Sb substituting for Cd in CdZn3S3Se (R3m) (1 in 4) was studied in DFT-PBEsol, where its net spin moment of the cell equals 0.998 μB and its largest spin moment on one atom equals 0.237 μB.
Within DFT-PBE, a Ga substitutional on Ge in monoclinic GeSi2O6 (C2) (site fraction 1/4) is found to have a net spin moment of the cell of 1 μB and a largest spin moment on one atom of 0.156 μB.
Within DFT-PBE, a Ge substitutional on P in monoclinic CsH2PO4 (P21/m) (site fraction 1/4) (remark: doubtful) is found to have a net spin moment of the cell of 1 μB.
Within PBE+D3(BJ), a neutral native Al interstitial in zincblende AlP (54-atom simulation cell) (remark: doubtful) is found to have a net spin moment of the cell of 0.000 μB and a largest spin moment on one atom of 0.000 μB.
Within DFT-PBEsol, a Hg substitutional on Al (site 3 of 4) in trigonal GaAl2N3 (P3m1) (site fraction 1/16) (remark: doubtful) is found to have a net spin moment of the cell of 1 μB.
A Li substitutional on Zn in orthorhombic AlGaZnO4 (Imma) (site fraction 1/4) was studied in DFT-r2SCAN, where its net spin moment of the cell equals 1 μB and its largest spin moment on one atom equals 0.124 μB.
A F substitutional on O in tetragonal CsAuO (I4/mmm) (with 25% fluorine) was studied in r2SCAN+D3(BJ)-ATM, where its net spin moment of the cell equals 1 μB and its largest spin moment on one atom equals 0.163 μB.
An Ag substitutional on Hf in orthorhombic TiHf2O6 (C222) (with 25% silver) was studied in LDA+U, where its net spin moment of the cell equals 1 μB and its largest spin moment on one atom equals 0.238 μB.
A Sr substitutional on Y in rhombohedral LaYO3 (R32) (site fraction 1/6) was studied in DFT-PBEsol (remark: doubtful: the moment doesn't fit the electron count, so bands are partly filled on this k-mesh), where its net spin moment of the cell equals 0.560 μB and its largest spin moment on one atom equals 0.084 μB.
B substituting for Si (4-fold site) in Ge3Si3N8 (Imm2) (1 in 6) was studied in DFT-PBE (remark: doubtful), where its net spin moment of the cell equals 0.477 μB and its largest spin moment on one atom equals 0.039 μB.
A neutral vacancy on the Zn sublattice in spinel ZnCr2Se4 (28-atom simulation cell) was studied in DFT-PBE, where its net spin moment of the cell equals 22 μB and its largest spin moment on one atom equals 2.925 μB.
Within DFT-PBE, Hf substituting for Nb in TaNbO5 (Immm) (1 in 4) (remark: doubtful) is found to have a net spin moment of the cell of 0.374 μB and a largest spin moment on one atom of 0.041 μB.
Bi substituting for Se (site 3 of 5) in W4S3Se5 (P3m1) (1 in 15) was studied in rev-vdW-DF2 (remark: doubtful: the moment doesn't fit the electron count, so bands are partly filled on this k-mesh), where its net spin moment of the cell equals 0.625 μB and its largest spin moment on one atom equals 0.106 μB.
A N substitutional on C (site 8 of 8) in monoclinic TiSiC2 (Cm) (site fraction 1/24) was studied in DFT-r2SCAN, where its net spin moment of the cell equals 1 μB and its largest spin moment on one atom equals 0.076 μB.
N substituting for O (site 2 of 4) in NiO8ICl (R3) (1 in 24) was studied in r2SCAN+rVV10, where its net spin moment of the cell equals 7 μB and its largest spin moment on one atom equals 1.664 μB.
Within DFT-PBE, a Nb substitutional on Te in rhombohedral Li2ZrTeO6 (R3) (site fraction 1/4) is found to have a net spin moment of the cell of 0.999 μB and a largest spin moment on one atom of 0.131 μB.
A N substitutional on O (next to 1 Sc and 3 Zn) in rhombohedral ScZnInO4 (R3m) (site fraction 1/16) was studied in DFT-PBEsol, where its net spin moment of the cell equals 0.999 μB and its largest spin moment on one atom equals 0.466 μB.
Ga substituting for Ti in vacancy-ordered double perovskite Rb2TiCl6 (Fm-3m) (1 in 4) was studied in DFT-PBE (remark: doubtful), where its net spin moment of the cell equals 0.500 μB and its largest spin moment on one atom equals 0.046 μB.
A F substitutional on O (site 2 of 3) in θ-Al2O3 (C2/m) (with 5.56% fluorine) was studied in PW91, where its net spin moment of the cell equals 1 μB and its largest spin moment on one atom equals 0.271 μB.
Within PBEsol+D3, a Hg substitutional on In in a sheet of ordered In0.25Ga0.75Se (site fraction 1/4) (remark: doubtful: a missing or small moment may come from starting with too little spin, or none) is found to have a net spin moment of the cell of 0.000 μB and a largest spin moment on one atom of 0.000 μB.
Within DFT-PBE, a neutral native N interstitial in monoclinic InGa3Al2N6 (Cm) (24-atom simulation cell) is found to have a net spin moment of the cell of 1 μB and a largest spin moment on one atom of 0.400 μB.
Within DFT (LDA), a neutral vacancy on the Bi sublattice in monoclinic Na3BiO4 (P2/c) (32-atom simulation cell) is found to have a net spin moment of the cell of 5 μB and a largest spin moment on one atom of 0.603 μB.
A W substitutional on Ta (site 1 of 2) in monoclinic LaYTa2O8 (P2) (site fraction 1/4) was studied in DFT-PBE, where its net spin moment of the cell equals 1 μB.
An O substitutional on F in cubic Rb2SiF6 (Fm-3m) (site fraction 1/24) was studied in DFT-PBEsol, where its net spin moment of the cell equals 1 μB and its largest spin moment on one atom equals 0.656 μB.
A neutral Ni-on-Te antisite in NiTe2 (Pa-3) (24-atom cell) was studied in DFT (LDA) (remark: doubtful), where its net spin moment of the cell equals 0.000 μB and its largest spin moment on one atom equals 0.000 μB.
Within DFT-PBEsol, a N substitutional on O (site 3 of 4) in monoclinic CuGaW2O8 (P2) (with 3.12% nitrogen) is found to have a net spin moment of the cell of 1 μB and a largest spin moment on one atom of 0.250 μB.
Within HSEsol, Sb substituting for S (site 3 of 3) in ZrTiS3Se (P3m1) (1 in 12) (remark: doubtful) is found to have a net spin moment of the cell of 0.000 μB and a largest spin moment on one atom of 0.000 μB.
A neutral Ga vacancy (site 5 of 8) in Ga8Se7S (P3m1) (48-atom cell) was studied in PBE+D3(BJ) (remark: doubtful), where its net spin moment of the cell equals 0.109 μB and its largest spin moment on one atom equals 0.005 μB.
Within DFT (LDA), a Cd substitutional on Na (4-fold site) in orthorhombic Na2CrO4 (Cmcm) (site fraction 1/12) is found to have a net spin moment of the cell of 1 μB and a largest spin moment on one atom of 0.578 μB.
Within DFT (LDA), a Pb substitutional on Al (site 3 of 3) in trigonal ordered Ga0.5Al0.5As (P3m1) (site fraction 1/12) (remark: doubtful) is found to have a net spin moment of the cell of 0.452 μB and a largest spin moment on one atom of 0.048 μB.
A Mg substitutional on Ga in monoclinic GaAlO3 (with 16.7% magnesium) was studied in PBE+D3, where its net spin moment of the cell equals 0.998 μB and its largest spin moment on one atom equals 0.101 μB.
Within DFT-PBEsol, a Sb substitutional on Se (next to 1 Hg and 3 Mg) in hexagonal ordered Hg0.5Mg0.5Se (P63mc) (site fraction 1/16) (remark: doubtful: the moment doesn't fit the electron count, so bands are partly filled on this k-mesh) is found to have a net spin moment of the cell of 0.780 μB and a largest spin moment on one atom of 0.180 μB.